DFT results

compound & symmetry & functional & remark & result & expt. \\
\hline
beta-manganese monoboride & - & r²SCAN & - & largest atomic moment 2.15 μB; magnetisation 1.46 T; size of the spin polarisation at Fermi level 27 %; lead of parallel spins over the best other order 114 meV per magnetic atom & saturation moment per atom = 0.96 μB \\
Al$_{3}$VZr$_{2}$ & P6$_{3}$/mmc & r²SCAN & - & largest atomic moment 2.11 μB; magnetisation 0.00 T; size of the spin polarisation at Fermi level 0.00 %; lead of parallel spins over the best other order -220 meV per magnetic atom & - \\
H$_{6}$SrTi$_{2}$ & Cmcm & r²SCAN & - & largest atomic moment 0.69 μB; magnetisation 0.00 T; lead of parallel spins over the best other order -73 meV per magnetic atom & - \\
ZnW2O6 & Pmn21 & r2SCAN+U & - & largest atomic moment 0.41 μB; magnetisation 0.00 T; lead of parallel spins over the best other order -35 meV per magnetic atom & - \\
BY$_{3}$ & Cmcm & r²SCAN & the magnetic order is undecided & largest atomic moment 0.06 μB; magnetisation 0.03 T; size of the spin polarisation at Fermi level 1 % & - \\
CsCuFe$_{2}$Se$_{4}$ & P2 & r²SCAN & - & largest atomic moment 3.42 μB; magnetisation 0.00 T; lead of parallel spins over the best other order -384.8 meV per magnetic atom & - \\
MnGaSi & Fdd2 & r²SCAN & - & largest atomic moment 2.15 μB; magnetisation 0.00 T; lead of parallel spins over the best other order -170 meV per magnetic atom & - \\
Fe$_{3}$In$_{4}$MnO$_{12}$ & P6$_{3}$/mmc & r2SCAN+U & the magnetic order is undecided & largest atomic moment 3.85 μB; magnetisation 0.00 T & - \\
Lu$_{2}$O$_{5}$Ru & Pnma & r²SCAN & - & largest atomic moment 0.92 μB; magnetisation 0.00 T; lead of parallel spins over the best other order -27 meV per magnetic atom & - \\
lithium iron arsenate & Fdd2 & r2SCAN+U & the magnetic order is undecided & largest atomic moment 3.36 μB; magnetisation 0.00 T; lead of parallel spins over the best other order -0.2 meV per magnetic atom & - \\
Li2Co2Rh2Ga5 & Cmcm & GGA-PBEsol & the magnetic order is undecided & largest atomic moment 1.30 μB; magnetisation 0.21 T; size of the spin polarisation at Fermi level 22 %; lead of parallel spins over the best other order 1 meV per magnetic atom & - \\
Mg3RuO5 & Cmme & r²SCAN & the magnetic order is undecided & largest atomic moment 1.16 μB; magnetisation 0.00 T; lead of parallel spins over the best other order -10 meV per magnetic atom & - \\
Mn$_{2}$N$_{5}$Ti$_{3}$ & P4/mmm & r²SCAN & - & largest atomic moment 3.39 μB; magnetisation 0.22 T; size of the spin polarisation at Fermi level 6 %; lead of parallel spins over the best other order -35 meV per magnetic atom & - \\
Co$_{3}$O$_{14}$Sb$_{4}$Zn & P6$_{3}$ & r2SCAN+U & the magnetic order is undecided & largest atomic moment 2.49 μB; magnetisation 0.00 T; lead of parallel spins over the best other order -7 meV per magnetic atom & - \\
linnaeite (tricobalt tetrasulfide) & - & r²SCAN & - & largest atomic moment 2.02 μB; magnetisation 0.00 T; lead of parallel spins over the best other order -123 meV per magnetic atom & - \\
CuMo$_{2}$PtS$_{6}$ & P$\bar{3}$m1 & r2SCAN+rVV10 & the magnetic order is undecided & largest atomic moment 0.34 μB; magnetisation 0.00 T; size of the spin polarisation at Fermi level 0.00 %; lead of parallel spins over the best other order -1 meV per magnetic atom & - \\
Cu$_{2}$IrO$_{4}$ & P2/m & r²SCAN & - & largest atomic moment 0.57 μB; magnetisation 0.00 T; size of the spin polarisation at Fermi level 0.00 %; lead of parallel spins over the best other order -51 meV per magnetic atom & - \\
Cr$_{2}$Nb$_{16}$O$_{14}$TiV & P4/mmm & r²SCAN & the magnetic order is undecided & largest atomic moment 2.83 μB; magnetisation 0.00 T; size of the spin polarisation at Fermi level 0.00 %; lead of parallel spins over the best other order -4 meV per magnetic atom & - \\
NbPd$_{9}$V$_{2}$ & I4/mmm & r²SCAN & - & largest atomic moment 1.70 μB; magnetisation 0.00 T; size of the spin polarisation at Fermi level 0.00 %; lead of parallel spins over the best other order -72 meV per magnetic atom & - \\
CoMn$_{2}$O$_{6}$W & R3 & r2SCAN+U & - & largest atomic moment 4.17 μB; magnetisation 0.00 T; lead of parallel spins over the best other order -28 meV per magnetic atom & - \\
Cu$_{2}$Mn$_{4}$NPt$_{2}$ & P4/mmm & r²SCAN & - & largest atomic moment 3.54 μB; magnetisation 0.00 T; size of the spin polarisation at Fermi level 0.00 %; lead of parallel spins over the best other order -90 meV per magnetic atom & - \\
CoB & I41/amd & r²SCAN & the magnetic order is undecided & largest atomic moment 0.34 μB; magnetisation 0.23 T; size of the spin polarisation at Fermi level 26 %; lead of parallel spins over the best other order 2 meV per magnetic atom & - \\
AlF$_{3}$Mn$_{2}$O$_{2}$ & P$\bar{4}$m2 & r2SCAN+U & - & largest atomic moment 4.14 μB; magnetisation 0.00 T; lead of parallel spins over the best other order -32 meV per magnetic atom & - \\
Fe$_{4}$MnN$_{5}$ & I$\bar{4}$m2 & r²SCAN & - & largest atomic moment 3.17 μB; magnetisation 0.00 T; size of the spin polarisation at Fermi level 0.00 %; lead of parallel spins over the best other order -243 meV per magnetic atom & - \\